Calculated properties

additional H atom in a-Ta50C25N25, in one cell, at the most stable site, with nearby atoms Ta 1.90, Ta 2.05, Ta 2.15 Å away by r2SCAN (remark: a learned potential made the glass) -> q_Bader(H) -0.50 e, estimated hydrogen partial volume v_H 0.5 Å^3, maximum host-atom displacement (Ta atom) 0.05 Å